Computed values

Within r2SCAN, vacancy-mediated tin diffusion in tetragonal Ti₂N [P4₂/mnm] (replacing titanium, with a titanium-site vacancy as its partner) is found to have a magnetic moment of Sn (at the transition state) of 0.0 μB, a relaxation volume (at the transition state) of 4.9 Å³, a shortest Sn-Ti distance (at the transition state) of 2.63 Å and a shortest Sn-N distance (at the transition state) of 2.66 Å. Within rev-vdW-DF2, monoclinic MoO₂ [P2₁/c] is found to have a highest phonon frequency, without LO-TO splitting of 746 cm-1, a zero-point energy of 0.073 eV/atom and a vibrational entropy at 298 K per mole of formula units of 46.5 J/(mol K). Within HISS, oxygen vacancy (V_O) in a-In₂O₃ (180-atom cell, configuration 5, Fermi energy at the conduction band edge, ½O₂ reference) (remark: a learned potential made the glass; not checked against measurements) is found to have a formation energy at the most stable site (charge +2) of 1.53 eV and a formation energy at the most stable site (charge 0) of 2.54 eV. A silicon interstitial (Siᵢ) in orthorhombic IrSi [Pnma] was studied in r²SCAN + transition-state theory with r²SCAN vibrations (remark: this method missed its lab check on diffusion in compounds; the perfect crystal would probably distort at 0 K; the crystal distorts easily, so it may depend on the cell), where its log10 of the defect's own diffusion coefficient in cm²/s at 300 °C (along c) equals -8.0.